Computed values

diamond cubic Si (Fd-3m), Bi on Si's site next to C on Si's site, net spin 1 μB at charge 0 and 0 μB at charge -1
functional: DD-r2SCAN
remark: such values missed their lab check
structural relaxation energy of the q = 0 state from the atomic positions of the q = -1 state: 0.14 eV
Huang–Rhys factor for lattice relaxation after the charge-state change -1 → 0, evaluated in charge state 0: 5.2
effective phonon energy at charge 0, 0/-1 configuration coordinate: 28 meV
structural relaxation energy of the q = -1 state from the atomic positions of the q = 0 state: 0.12 eV
Huang–Rhys factor for lattice relaxation after the charge-state change 0 → -1, evaluated in charge state -1: 4.6
effective phonon energy at charge -1, 0/-1 configuration coordinate: 27 meV

HfZrO4 (Pc), S on O's site, on the O site with 2 Hf + 1 Zr neighbours at a mean 2.11 Å, net spin 0 μB at charge +2 and 1 μB at charge +1, in a metastable form at charge +1
functional: r²SCAN
remark: one charge is never the lowest (negative U); such values missed their lab check
structural relaxation energy of the q = +2 state from the atomic positions of the q = +1 state: 1.92 eV
structural relaxation energy of the q = +1 state from the atomic positions of the q = +2 state: 2.76 eV

zinc(II) oxide, P_O, net spin 0 μB at charge +7 and 1 μB at charge +6
functional: HISS
remark: it has rearranged away from the named sites; the same atoms are lower as another defect; an unsure charge correction; such values missed their lab check
structural relaxation energy of the q = +7 state from the atomic positions of the q = +6 state: 1.50 eV

4H-silicon carbide, O_C-Hᵢ pair, on the quasi-cubic site of C, net spin 0 μB at charge +1 and 1 μB at charge 0, in a metastable form at charge +1
functional: r²SCAN
remark: such values missed their lab check
structural relaxation energy of the q = +1 state from the atomic positions of the q = 0 state: 0.40 eV
Huang–Rhys factor for lattice relaxation after the charge-state change 0 → +1, evaluated in charge state +1: 8.2
effective phonon energy at charge +1, +1/0 configuration coordinate: 42 meV
effective phonon energy at charge 0, +1/0 configuration coordinate: 42 meV
FWHM at 0 K of the luminescence from hole capture by a centre of charge 0: 0.37 eV

beta-gallium(III) oxide (#12), K_Ga, on the Ga site with 6 O neighbours at a mean 2.00 Å, net spin 1 μB at charge +1 and 0 μB at charge 0
functional: HISS
remark: the same atoms are lower as another defect; such values missed their lab check
structural relaxation energy of the q = +1 state from the atomic positions of the q = 0 state: 1.32 eV
Huang–Rhys factor for lattice relaxation after the charge-state change 0 → +1, evaluated in charge state +1: 34
effective phonon energy at charge +1, +1/0 configuration coordinate: 34 meV
structural relaxation energy of the q = 0 state from the atomic positions of the q = +1 state: 1.42 eV
Huang–Rhys factor for lattice relaxation after the charge-state change +1 → 0, evaluated in charge state 0: 32
effective phonon energy at charge 0, +1/0 configuration coordinate: 40 meV

aluminum nitride, Fe_Al, net spin 4 μB at charge +1 and 5 μB at charge 0
functional: DD-r2SCAN
remark: such values missed their lab check
structural relaxation energy of the q = +1 state from the atomic positions of the q = 0 state: 0.56 eV
Huang–Rhys factor for lattice relaxation after the charge-state change 0 → +1, evaluated in charge state +1: 7.6
effective phonon energy at charge +1, +1/0 configuration coordinate: 62 meV
structural relaxation energy of the q = 0 state from the atomic positions of the q = +1 state: 0.63 eV
Huang–Rhys factor for lattice relaxation after the charge-state change +1 → 0, evaluated in charge state 0: 8.1
effective phonon energy at charge 0, +1/0 configuration coordinate: 67 meV

α-quartz SiO2 (P3221), Zr on Si's site next to interstitial H, net spin 0 μB at charge +1 and 1 μB at charge 0
functional: HISS
remark: one charge is never the lowest (negative U); such values missed their lab check
structural relaxation energy of the q = +1 state from the atomic positions of the q = 0 state: 1.34 eV
Huang–Rhys factor for lattice relaxation after the charge-state change 0 → +1, evaluated in charge state +1: 47
effective phonon energy at charge +1, +1/0 configuration coordinate: 23 meV
structural relaxation energy of the q = 0 state from the atomic positions of the q = +1 state: 1.44 eV
Huang–Rhys factor for lattice relaxation after the charge-state change +1 → 0, evaluated in charge state 0: 46
effective phonon energy at charge 0, +1/0 configuration coordinate: 25 meV

c-indium(III) oxide, Te_O, net spin 0 μB at charge +4 and 1 μB at charge +3
functional: HISS
remark: it has rearranged away from the named sites; one charge is never the lowest (negative U); such values missed their lab check
structural relaxation energy of the q = +4 state from the atomic positions of the q = +3 state: 1.41 eV
Huang–Rhys factor for lattice relaxation after the charge-state change +3 → +4, evaluated in charge state +4: 58
effective phonon energy at charge +4, +4/+3 configuration coordinate: 22 meV
effective phonon energy at charge +3, +4/+3 configuration coordinate: 23 meV

monoclinic hafnia (#14), W_Hf-V_Hf pair, net spin 0 μB at charge 0 and 1 μB at charge -1
functional: HSE06
remark: one charge is never the lowest (negative U); from an extrapolated curve; such values missed their lab check
structural relaxation energy of the q = 0 state from the atomic positions of the q = -1 state: 2.87 eV

gallium(III) nitride, Ge_Ga-V_Ga pair, net spin 3 μB at charge +1 and 2 μB at charge 0
functional: r²SCAN
remark: the spin is unsure; such values missed their lab check
structural relaxation energy of the q = +1 state from the atomic positions of the q = 0 state: 0.35 eV
Huang–Rhys factor for lattice relaxation after the charge-state change 0 → +1, evaluated in charge state +1: 8.1
effective phonon energy at charge +1, +1/0 configuration coordinate: 32 meV
structural relaxation energy of the q = 0 state from the atomic positions of the q = +1 state: 0.32 eV
Huang–Rhys factor for lattice relaxation after the charge-state change +1 → 0, evaluated in charge state 0: 7.4
effective phonon energy at charge 0, +1/0 configuration coordinate: 30 meV

m-zirconium dioxide, Nᵢ, net spin 0 μB at charge -1 and 1 μB at charge -2
functional: HISS
remark: a lower electronic state was found; one charge is never the lowest (negative U); such values missed their lab check
structural relaxation energy of the q = -1 state from the atomic positions of the q = -2 state: 3.60 eV

germanium, P_Ge-P_Ge pair, net spin 0 μB at charge +2 and 1 μB at charge +1
functional: r²SCAN
remark: the pair isn't bound at some charges; one charge would lose its carrier to a band; such values missed their lab check
structural relaxation energy of the q = +2 state from the atomic positions of the q = +1 state: 0.33 eV
Huang–Rhys factor for lattice relaxation after the charge-state change +1 → +2, evaluated in charge state +2: 17
effective phonon energy at charge +2, +2/+1 configuration coordinate: 20 meV
effective phonon energy at charge +1, +2/+1 configuration coordinate: 15 meV

rutile titania, Co_Ti, net spin 2 μB at charge +1 and 1 μB at charge 0
functional: HISS
remark: one charge is never the lowest (negative U); the same atoms are lower as another defect; a lower electronic state was found; depends on the cell's size; from an extrapolated curve; such values missed their lab check
structural relaxation energy of the q = +1 state from the atomic positions of the q = 0 state: 1.97 eV
Huang–Rhys factor for lattice relaxation after the charge-state change 0 → +1, evaluated in charge state +1: 57

monoclinic IGZO (#10), Mg_Zn-Zn_Ga pair, with its cations ordered, net spin 1 μB at charge 0 and 0 μB at charge -1
functional: HSE06
remark: from an extrapolated curve; such values missed their lab check
structural relaxation energy of the q = 0 state from the atomic positions of the q = -1 state: 0.70 eV
Huang–Rhys factor for lattice relaxation after the charge-state change -1 → 0, evaluated in charge state 0: 20

tetragonal zirconium orthosilicate (#141), N_O, net spin 1 μB at charge 0 and 0 μB at charge -1
functional: DD-r2SCAN
remark: such values missed their lab check
structural relaxation energy of the q = 0 state from the atomic positions of the q = -1 state: 1.32 eV
Huang–Rhys factor for lattice relaxation after the charge-state change -1 → 0, evaluated in charge state 0: 27
effective phonon energy at charge 0, 0/-1 configuration coordinate: 43 meV
structural relaxation energy of the q = -1 state from the atomic positions of the q = 0 state: 1.30 eV
Huang–Rhys factor for lattice relaxation after the charge-state change 0 → -1, evaluated in charge state -1: 25
effective phonon energy at charge -1, 0/-1 configuration coordinate: 45 meV

zinc-blende GaAs (F-43m), Se on As's site next to a vacancy of As, net spin 0 μB at charge +2 and 1 μB at charge +1
functional: DD-r2SCAN
remark: one charge is never the lowest (negative U); the pair isn't bound at some charges; such values missed their lab check
structural relaxation energy of the q = +2 state from the atomic positions of the q = +1 state: 0.56 eV
structural relaxation energy of the q = +1 state from the atomic positions of the q = +2 state: 0.52 eV